Computed values

- zinc-blende cadmium selenide (F4̄3m), Ru(Cd), 1-in-16 replacement: DFT-HSE06 (remark: doubtful) computed widest band gap in the vicinity of the Fermi level 0.310 eV, computed highest occupied to lowest unoccupied eigenvalue gap 0.310 eV [observed: undoped CdSe (zincblende, F-43m): band gap = 1.7 eV (300 K)]
- orthorhombic Ga₇InP₂As₆ (Cmm2), In(Ga)× (site 1 of 5), 32-atom supercell: DSH computed widest band gap in the vicinity of the Fermi level 1.633 eV, computed highest occupied to lowest unoccupied eigenvalue gap 1.633 eV
- SrCaNF (R3m), Br substituting for F, 1 in 13: HISS computed widest band gap in the vicinity of the Fermi level 3.290 eV, computed highest occupied to lowest unoccupied eigenvalue gap 3.290 eV
- rhombohedral magnesium manganese tin oxide (MgMn₂SnO₆) (R3): revPBE0 computed widest band gap in the vicinity of the Fermi level 2.717 eV, computed highest occupied to lowest unoccupied eigenvalue gap 2.717 eV, largest on-site spin moment 4.542 Bohr magnetons
- germanium monosulfide (GeS), N(S) in a sheet, 6.25% N doping: DFT-r2SCAN (remark: doubtful: a missing or small moment may come from starting with too little spin, or none) computed widest band gap in the vicinity of the Fermi level 2.194 eV, computed highest occupied to lowest unoccupied eigenvalue gap 0.000 eV
- Hf2ZrSnSe8 (P3m1): DD-RSH-CAM computed widest band gap in the vicinity of the Fermi level 1.071 eV, computed highest occupied to lowest unoccupied eigenvalue gap 1.071 eV
- Cd3Zn2SeTe4 (F222): DFT-PBEsol computed widest band gap in the vicinity of the Fermi level 0.681 eV, computed highest occupied to lowest unoccupied eigenvalue gap 0.681 eV
- monoclinic In₄NAs₃ (P2₁): LC-ωPBE (remark: doubtful) computed widest band gap in the vicinity of the Fermi level 3.319 eV, computed highest occupied to lowest unoccupied eigenvalue gap 3.319 eV
- InAl2NP2 (Imm2), Sn substituting for In, 1 in 5: DSH (remark: doubtful: the moment doesn't fit the electron count, so bands are partly filled on this k-mesh) computed widest band gap in the vicinity of the Fermi level 0.736 eV, computed highest occupied to lowest unoccupied eigenvalue gap 0.000 eV, total spin moment per cell 0.750 Bohr magnetons, largest on-site spin moment 0.116 Bohr magnetons
- tetragonal francium zinc fluoride (Fr₂ZnF₄) (I4/mmm), O(F) (next to 1 Zn), 1-in-20 replacement: DFT-r2SCAN computed widest band gap in the vicinity of the Fermi level 3.989 eV, computed highest occupied to lowest unoccupied eigenvalue gap 0.000 eV
- triclinic mercury(II) tellurite (HgTeO₃) (P1̄), Cd(Hg) (5-fold site), 1-in-8 replacement: SOGGA computed widest band gap in the vicinity of the Fermi level 2.331 eV, computed highest occupied to lowest unoccupied eigenvalue gap 2.331 eV
- trigonal yttrium silver sulfide (YAgS₂) (P3m1), Cd(Ag), 1-in-9 replacement: DFT-HSE06 computed widest band gap in the vicinity of the Fermi level 3.025 eV, computed highest occupied to lowest unoccupied eigenvalue gap 0.000 eV
- trigonal AlGa₅P₅As (P3m1), As(Ga)× (site 3 of 5), 48-atom supercell: CAM-B3LYP computed widest band gap in the vicinity of the Fermi level 2.513 eV, computed highest occupied to lowest unoccupied eigenvalue gap 2.513 eV
- CuAu-ordered copper indium sulfide (P4̄m2), Pb(In), 1-in-8 replacement: DFT-r2SCAN computed widest band gap in the vicinity of the Fermi level 0.714 eV, computed highest occupied to lowest unoccupied eigenvalue gap 0.000 eV [observed: undoped CuInS2 (chalcopyrite): band gap = 1.5 eV (direct, rounded value)]
- TiHf₄SSe₉, nanosheet: PBEsol+SOC computed widest band gap in the vicinity of the Fermi level 0.299 eV, computed highest occupied to lowest unoccupied eigenvalue gap 0.299 eV
- Ge2Bi2STe4 (R3m), neutral S-on-Te antisite (next to 3 Bi), 36-atom cell: DFT-HSE06 computed widest band gap in the vicinity of the Fermi level 0.815 eV, computed highest occupied to lowest unoccupied eigenvalue gap 0.815 eV